Computed values

With HSE06-D3(BJ)//r2SCAN+rVV10, we obtain for the etch step (*Ge)3GeCl + NH3(g) → (*Ge)3Ge(NH2) + HCl(g) (NH3 replacing Cl) on Cl-terminated Ge(111) (one Cl per surface Ge atom) (1.25 nm² cell) (remark: its k-points omit Γ, so the gap may be too wide) a computed gap of the thin slab with its surface states (before the step) of 1.72 eV, a highest occupied level of the slab (before the step, relative to vacuum) of -6.53 eV and a lowest unoccupied level of the slab (before the step, relative to vacuum) of -4.81 eV.
With BEEF-vdW on rescaled rev-vdW-DF2 geometries, we obtain for one Cl-for-Si substitution 4.5 Å deep in CoSi₂(111) with Si termination (remark: the same calculation in rev-vdW-DF2 missed its lab check on pure metals; the thin clean slab is slightly more stable with its upper planes slid) a substitution energy (Cl taken from gaseous HCl minus ½ H2, Si returned to solid Si) of 3.30 eV and a segregation energy (from the like site 6.1 Å deep, negative if this site is favored) of -0.03 eV.
Calculations on a Ga atom (with a share of the trapped electrons; neighbours O at 1.89, 1.90 and 1.93 Å; nearest metal In at 2.60 Å; 2.55 Å from the defect) at interstitial H (charge -1; as a hydroxyl; nearest metals Ga at 2.5 Å, In at 2.5 Å, Ga at 2.6 Å, Ga at 3.0 Å and Ga at 3.0 Å) in amorphous In-Ga-Zn oxide (In:Ga:Zn = 2:3:1) with r2SCAN (remark: such values missed their lab check; a learned potential made the glass; it may ionize in a larger cell; metals trap two of the electrons, and in HSE06 such forms are almost never as stable as charge +1) yield a quadrupole coupling C_Q of ⁷¹Ga of 27.6 MHz and a field-gradient asymmetry η of 0.09.
With HISS + transition-state theory with a kT/h prefactor, we obtain for non-defect O atom near the interface of a-InGaZnO₄ with an a-SiO₂ overlayer (5.6 Å into the amorphous SiO2 from interface 1, total charge +1, reaction: O-H → H on another O, sought towards the channel's middle) (remark: one path at one site in one model; the products have a lower arrangement; not checked against measurements) a log10 of the zero-point-corrected reverse rate per second (at 125 °C) of 5.3 and a log10 of the zero-point-corrected reverse rate per second (at 400 °C) of 8.7.
With ωB97M-V/SMD//B3LYP-D4, we obtain for the third intermediate in the aqueous cleavage of the Si-N bond of Si(OH)3-N(SiH3)2 (a cluster model of silicon nitride) by HF with H3PO4 (3 further explicit waters, etchant at 1 mol/L, its parts already together, associative path; at this point: adduct) a Si-N Wiberg bond order (bond to the leaving group) of 0.43, an intrinsic atomic orbital charge on the central Si of 1.91 e, an intrinsic atomic orbital charge on the leaving N of -1.09 e and a Si-F Wiberg bond order (new bond) of 0.59.
Calculations on gaseous SnCl(OH)2 (name: chlorodihydroxotin) with ωB97M-V without VV10//ωB97X-D3(BJ) yield a dipole moment of 2.27 D.
With r2SCAN+rVV10, we obtain for the etch step (*NH)2(*O)Si(OH) + HCl(g) → (*NH)(*O)SiCl(OH) + *NH2 (HCl breaking the Si-N back bond) on amorphous Si2N2O with 1.7 NH2, 3.4 OH and 3.4 NH per nm² (at the Si that starts bonded to O at 1.62, O at 1.66, N at 1.70 and N at 1.73 Å, whose 1.73 Å bond breaks, 1.18 nm² cell) (remark: one patch of a glass that a learned potential made; one site of one small amorphous model; the saddle covers only a later part of the step; the surface is metastable, as it has a lower form; so low a frequency is only rough) a lower bound on the transition state's imaginary frequency of 73 cm-1.
With r2SCAN+rVV10//rev-vdW-DF2, we obtain for the reaction Al(CH3)3* → Al(CH3)2* + CH3* on Al/Ni-terminated NiAl(110) precovered with 7.5 Cl per nm² (0.94 nm² cell) (remark: this method puts whole depositions too far uphill; the layer rearranges into a higher form than its reference, and a lower one may exist) a reaction energy (each species adsorbed separately) of -0.84 eV.